Simulation summary

Calculations on the (112̄0) surface plane of Cs₄CdAsP (R3m) (film thickness 6.2 Å) with MACE-MPA-0 (machine-learned potential) yield a surface energy γ of 0.1 J m-2.

Calculations on the (010) surface plane of HfPtSi₂ (Pmc2₁) (film thickness 20.4 Å) with LDA (remark: doubtful: it includes the strain energy of another functional's geometry) yield a surface energy γ of 2.9 J m-2.

With PET-OMat-S (machine-learned potential), we obtain for V₃Al₃Bi₂Sb (C2) a K0 of 100 GPa.

Calculations on a 2D slab of ZnTiO₂Cl₂ (Pmm2) (2 monolayers) with MACE-MPA-0+D3(BJ) (machine-learned potential) yield a cleavage energy of 0.2 J m-2.

Calculations on the (112̄0) surface plane of TlAuP₂ (R3m) (film thickness 4.0 Å) with PBE+D3 (remark: doubtful: it includes the strain energy of another functional's geometry) yield a surface energy γ of 0.6 J m-2.

With PET-OMat-S (machine-learned potential), we obtain for a neutral Ta monovacancy (V_{Ta}) (site 2 of 2) in Ta₂WMoSe₈ (Pmm2) (24-atom host supercell, chemical potentials taken from the elemental phases) (remark: doubtful: it includes the strain energy of another functional's geometry) an E_form of 4.8 eV.

Calculations on an Ag-for-Bi substitution (Ag_{Bi}) in Laves phase KBi₂ (substitution level 1/16) with r2SCAN yield an a of 9.423 angstrom, a mean distance between the dopant and its 6 nearest neighbours of 3.182 angstrom and a relative change in mean atomic volume of -2.249 %.

With LDA, we obtain for the (100) surface plane of ordered NiGe₀.₅Si₀.₅ (P2₁) (film thickness 18.2 Å) a work function Φ of 4.8 eV.

With PBE, we obtain for a neutral Ba interstitial in beta-BaFe2S4 (I4/m) (28-atom cell, from the pure elements) an E_form of -1.0 eV.

Calculations on N substituting for C in 2H-SiC (P63mc) (1 in 18) with PBEsol (remark: doubtful) yield a total magnetization of the cell of 0.101 μB and a maximum local spin moment of 0.002 μB.

Calculations on the (0001) surface plane of beta-Sn₃N₄ (P6₃/m) (film thickness 8.6 Å) with LDA (remark: doubtful: it includes the strain energy of another functional's geometry) yield a surface energy γ of 1.9 J m-2.

With PBE+D3(BJ), we obtain for a 2D slab of Hf₃S₅Se (Cm) (2 monolayers) a cleavage energy of 0.4 J m-2.

With LDA, we obtain for a neutral O monovacancy (V_{O}) in argutite (GeO₂) (supercell of 24 atoms) an average outward displacement of the defect's nearest neighbors of -0.059 angstrom and a largest displacement of a host atom of 0.107 angstrom.

Calculations on a Ge-for-Si substitution (Ge_{Si}) (9-fold site) in Ta₅Si₃ (Fmmm) (substitution level 1/12) with PET-MAD-S 1.6 (machine-learned potential) yield a ΔE_sub of 0.8 eV.

With rSCAN, we obtain for the (110) surface plane of zinc-blende HgSe (F4̄3m) (film thickness 10.9 Å) a CBM depth below vacuum of 5.0 eV.

Calculations on Co₃Fe (Pm3̄m) with PBE yield a magnetization M of 1.9 μ_B/atom.